bare Cu(111), reaction HfCp(NMe2)3 → C11H22HfN3* + H* (by C-H scission; HfCp(NMe2)3 = (cyclopentadienyl)tris(dimethylamido)hafnium) at a full inhibitor layer of thiophene (bound by thiophene → C4H3S* + ½ H2; 4.7 per nm²), 1.48 nm² cell, gas at 10 Pa | transition-state theory on rev-vdW-DF2//r2SCAN+rVV10 (remark: not checked against measurements; a product has no bond to the surface, and might desorb; with estimated vibrations) | log10 of the rate constant of the reverse reaction in s⁻¹ at 250 °C: 6.2
bare cubic TaN(100), distorted, reaction Ru(EtCp)(dmpd) → C14H19Ru* + H* (by C-H scission, on the surface's metal atoms; Ru(EtCp)(dmpd) = (2,4-dimethylpentadienyl)(ethylcyclopentadienyl)ruthenium), 1.54 nm² periodic slab model | r2SCAN+rVV10 (remark: a structure isn't fully relaxed; its electronic state is in doubt; other bonds change too; the ideal slab's distortion is peculiar to this cell) | QTAIM charge of the reacting Ta atom at the transition state: 1.96 e | QTAIM charge of the reacting C atom at the transition state: -0.44 e | QTAIM charge of the reacting H atom at the transition state: -0.18 e
pristine NiAl(110), MoO2Cl2 adsorbed on a full inhibitor layer of butanethiol (bound by BuSH → C4H9S* + ½ H2; 6.5 per nm²), less one molecule per cell,, 0.92 nm² supercell, gas pressure 10 Pa | transition-state theory on rev-vdW-DF2//r2SCAN+rVV10 (remark: not checked against measurements; it binds more strongly between the inhibitors; the adsorbed precursor is ionized, so this holds only at about one per cell; the reference layer relaxed to a lower form; with estimated vibrations) | base-10 logarithm of the equilibrium fractional coverage of the intact adsorbate at 400 °C, without reactions: -7.7
amorphous HfO2 with 6.7 OH/nm², diethylzinc adsorbed on a full inhibitor layer of (dimethylamino)trimethylsilane (bound by SiMe3(NMe2) + H* → SiC3H9* + C2H7N; 2.5 per nm²), less one molecule per cell,, 1.19 nm² periodic slab model | HSE06-D3(BJ)//r2SCAN+rVV10 (remark: not checked against measurements; one patch of a glass that a learned potential made) | E_ads of the molecule (negative = bound): -1.13 eV
(0001) face of beta-Si3N4 carrying 6.0 silicon-hydrogen bonds and 6.0 NH groups per square nanometre, reaction Si-H* + MoF6 → Si-F* + MoHF5, 1.50 nm² periodic slab model | rev-vdW-DF2//r2SCAN+rVV10 (remark: r2SCAN+rVV10 missed its lab check on barriers) | transition-state energy referenced to the reactants at infinite separation: 0.48 eV
W(110) (clean surface), (tert-butyl)(dimethylamino)dimethylsilane adsorbed, 1.13 nm² periodic slab model | optB88-vdW//r2SCAN+rVV10 (remark: not checked against measurements) | E_ads of the molecule (negative = bound): -0.99 eV
bare TiN(100), reaction C2H5S* + H2 → EtSH + H* at a full inhibitor layer of ethanethiol (bound by EtSH → C2H5S* + ½ H2; 5.0 per nm²), 1.78 nm² cell | rev-vdW-DF2//r2SCAN+rVV10 (remark: r2SCAN+rVV10 missed its lab check on layers' densities and losses; from a constrained structure, not a true saddle) | surface reaction barrier starting from the adsorbed state: 0.87 eV | transition-state energy referenced to the reactants at infinite separation: 0.86 eV
OH-functionalized 4H-SiC(0001) with one group on each top-layer Si atom, bis(cyclopentadienyl)ruthenium adsorbed, 0.98 nm² periodic slab model | transition-state theory on r2SCAN+rVV10 (remark: not checked against measurements; on the hexagonally stacked one of this polytype's two terraces) | Arrhenius activation energy for molecular desorption (250 °C): 0.45 eV | log10 A (s⁻¹), molecular desorption, 250 °C: 16.3 | log10 k_des (k_des in s⁻¹) for desorption of the intact molecule at 150 °C: 10.9 | log10 k_des (k_des in s⁻¹) for desorption of the intact molecule at 250 °C: 11.9 | log10 k_des (k_des in s⁻¹) for desorption of the intact molecule at 350 °C: 12.6 | log10 k_des (k_des in s⁻¹) for desorption of the intact molecule at 450 °C: 13.1
Ru(0001) (clean surface), reaction C4H11O3Si* + H2 → Si(nBu)(OH)3 + H* at a full inhibitor layer of butyltrihydroxysilane (bound by Si(nBu)(OH)3 → SiC4H11O3* + ½ H2; 5.1 per nm²), 1.57 nm² periodic slab model | optB88-vdW//r2SCAN+rVV10 (remark: r2SCAN+rVV10 missed its lab check on layers' densities and losses) | surface reaction barrier starting from the adsorbed state: 0.69 eV | transition-state energy referenced to the reactants at infinite separation: 0.64 eV
amorphous TiO2 with 4.1 OH/nm², reaction Ru(acac)2(CO)2 → Ru(acac)2(CO)* + CO (Ru(acac)2(CO)2 = bis(acetylacetonato)dicarbonylruthenium), 1.46 nm² supercell, gas pressure 10 Pa | transition-state theory on HSE06-D3(BJ)//r2SCAN+rVV10 (remark: r2SCAN+rVV10 missed its lab check on sticking probabilities; a lower, reacted state exists; one patch of a glass that a learned potential made; with estimated vibrations) | log10(r_net / s⁻¹) per site at 150 °C, competing reactions neglected: -3.6 | log10(r_net / s⁻¹) per site at 250 °C, competing reactions neglected: -3.3 | log10(r_net / s⁻¹) per site at 350 °C, competing reactions neglected: -3.3 | log10(r_net / s⁻¹) per site at 450 °C, competing reactions neglected: -3.2
bare TiSi2(001) in the C54 phase, reaction MoCl5 → MoCl4* + Cl* at a full inhibitor layer of bis(dimethylamino)dimethylsilane (bound by SiMe2(NMe2)2 → SiC4H12N* + C2H6N*; 1.3 per nm²), less one molecule per cell,, 1.57 nm² periodic slab model | r2SCAN+rVV10 (remark: not checked against measurements; its electronic state is in doubt; the slab has a lower form) | transition-state energy referenced to the reactants at infinite separation: -7.72 eV | surface reaction barrier starting from the adsorbed state: 0.10 eV | ETS(inhibited) − ETS(uninhibited), each at its best site: -0.47 eV
wurtzite CoO(0001) with 5.7 bridging OH per nm² (a model of cobalt's native oxide), carrying the product of MoOF4 → MoOF3* + F*, H2 adsorbed, 1.40 nm² supercell, gas pressure 10 Pa | transition-state theory on HSE06-D3(BJ)//r2SCAN+rVV10 (remark: not checked against measurements; the precursor's own reaction is doubtful) | base-10 logarithm of the equilibrium fractional coverage of the intact adsorbate at 250 °C, without reactions: -7.5
amorphous SiO2 with 4.1 OH/nm², reaction O-[C3H9Si]* + Cu(hfac)2 → O-Cu(hfac)* + [C3H9Si]hfac (Cu(hfac)2 = bis(hexafluoroacetylacetonato)copper) at a full inhibitor layer of (dimethylamino)trimethylsilane (bound by SiMe3(NMe2) + H* → SiC3H9* + C2H7N; 2.8 per nm²), less one molecule per cell,, 1.45 nm² supercell, gas pressure 10 Pa | transition-state theory on optB88-vdW//r2SCAN+rVV10 (remark: not checked against measurements; from a constrained structure, not a true saddle; one patch of a glass that a learned potential made; the slab has a lower form; with estimated vibrations) | log k (base 10, k in s⁻¹) for the surface reaction from the adsorbed state at 250 °C: -8.9
bare NiSi(010), in the setting Pnma, whose b is the shortest axis versus methylated amorphous SiO2 (a model of SiOCH), with 2.8 Si-CH3 and 1.4 OH per nm², initial uptake of bis(ethylcyclopentadienyl)ruthenium with no inhibitor, precursor partial pressure 10 Pa | transition-state theory on optB88-vdW//r2SCAN+rVV10 (no better than guessing on published processes) (remark: r2SCAN+rVV10 missed its lab check on sticking probabilities; first steps on ideal surfaces, not a film's selectivity; one patch of a glass that a learned potential made; the slab has a lower form; the slab may have a lower form; this approach missed its lab check on selectivity; uptake on NiSi(010) may be too high; uptake on SiOCH may be too high) | log₁₀ of the uptake selectivity ratio, NiSi(010) over SiOCH, at 250 °C: 14.7 | log₁₀ of the uptake selectivity ratio, NiSi(010) over SiOCH, at 350 °C: 12.4
AlN(0001), with NH2 on three in four of the top Al atoms and NH3 on the rest, carrying the product of N-H* + Mo(NMe2)4 → N-Mo(NMe2)3* + HNMe2, H2 adsorbed, 1.00 nm² supercell, gas pressure 10 Pa | transition-state theory on rev-vdW-DF2//r2SCAN+rVV10 (remark: not checked against measurements; its electronic state is in doubt; the polar slab has an unscreened field; the precursor's own reaction is doubtful; the reference surface relaxed to a lower form) | base-10 logarithm of the equilibrium fractional coverage of the intact adsorbate at 250 °C, without reactions: -7.1
bare Pt(111), reaction HfCp(NMe2)3 → Hf(NMe2)3* + C5H5* (HfCp(NMe2)3 = (cyclopentadienyl)tris(dimethylamido)hafnium), 1.07 nm² cell | rev-vdW-DF2//r2SCAN+rVV10 (remark: r2SCAN+rVV10 missed its lab check on barriers; a lower path may exist; crowded by its periodic images; its electronic state is in doubt) | surface reaction barrier starting from the adsorbed state: 1.15 eV | transition-state energy referenced to the reactants at infinite separation: -1.43 eV